[HSE06 on r2SCAN geometries] amorphous InGaZnO₄ quenched at 3 K/ps, O atom (bonded to 1 Ga and 2 Zn at 1.79 to 1.95 Å), quenched structure 4, no defects (remark: such values missed their lab check; a learned potential made the glass): quadrupole coupling C_Q of ¹⁷O = 3.55 MHz
[r2SCAN meta-GGA] diamond cubic silicon, C–H defect pair (Cᵢ–Hᵢ), charge -1, C1 symmetry, local vibrational mode: the 2nd highest of 6, a bend or wag of H across its bond to C: isotope shift of the harmonic wavenumber (¹³C in place of ¹²C at the defect's C) = -4.1 cm-1
[rev-vdW-DF2//r2SCAN+rVV10] α-quartz SiO₂(0001) with 9.7 OH per nm², all in geminal Si(OH)2 pairs, etch step (*O)2Si(OH)2 + HF(g) + HF(g) → (*O)SiF(OH)2 + *OH + HF(g) (HF breaking the Si-O back bond, with a second HF as the proton's relay), lateral cell area of 1.44 nm² (remark: r2SCAN+rVV10 missed its lab check on barriers; a higher saddle may lie on the way; a lower path may exist; the saddle covers only a later part of the step; the saddle covers only part of the step): reverse barrier (from the adsorbed products) = 0.57 eV
[transition-state theory on optB88-vdW//r2SCAN+rVV10] a-HfO₂ with a surface OH coverage of 6.7 per nm², reaction O-H* + Hf(MeCp)2Me2 → O-Hf(MeCp)2Me* + CH4 (Hf(MeCp)2Me2 = dimethylbis(methylcyclopentadienyl)hafnium) at a full inhibitor layer of bis(dimethylamino)dimethylsilane (bound by SiMe2(NMe2)2 + H* → SiC4H12N* + C2H7N; 1.7 per nm²), less one molecule per cell,, A = 1.19 nm², P = 10 Pa (remark: not checked against measurements; one patch of a glass that a learned potential made; with estimated vibrations): Arrhenius activation energy of the reaction from the adsorbed state (250 °C) = 0.98 eV, log10 of the rate constant of the reaction from the adsorbed state in s⁻¹ (250 °C) = 2.1, log10 of the reverse rate constant in s⁻¹ (250 °C) = -8.9, Arrhenius activation energy of desorption of the gaseous product (250 °C) = 0.24 eV, log10 of the rate constant of desorption of the gaseous product in s⁻¹ (250 °C) = 10.6, log10 of the reaction probability per collision (250 °C) = -2.3
[harmonic transition-state theory on r2SCAN+rVV10//rev-vdW-DF2] H₂* → 2 H* on Mo(111) (remark: the same calculation in rev-vdW-DF2 missed its lab check on barriers): log10 of the forward rate constant in s⁻¹ (200 °C) = 12.9, log10 of the forward rate constant in s⁻¹ (300 °C) = 12.9, log10 of the forward rate constant in s⁻¹ (400 °C) = 12.9, log10 of the backward rate constant in s⁻¹ (300 °C, per site at unit coverages) = 3.6, log10 of the reaction probability per collision from the gas (300 °C) = -0.1
[transition-state theory on rev-vdW-DF2//r2SCAN+rVV10] bare Ru(0001) slab, RuO4 adsorbed on a full inhibitor layer of acetic acid (bound by AcOH → C2H3O2* + ½ H2; 7.6 per nm²), less one molecule per cell,, A = 1.57 nm², P = 10 Pa (remark: not checked against measurements; its electronic state is in doubt; with estimated vibrations): log10 of the equilibrium fractional coverage by the intact molecule, ignoring reactions (250 °C) = 0.0